## Sn2Be2SSe3 (P3m1)
TM results
remark: doubtful: the cell isn't fully relaxed
volume per atom: 23.3 Å³ per atom

## Zr4AgCu (I422)
DFT-r2SCAN results
volume per atom: 20.2 Å³ per atom

## Pt4AgTiCu4 (Pmmm)
DFT-HSE06 results
volume per atom: 14.1 Å³ per atom

## Sc3WZn2 (P4/mmm)
DFT-HSE06 results
remark: doubtful: it relaxed to a cell whose proportions differ from the given one's by over 8%
volume per atom: 18.7 Å³ per atom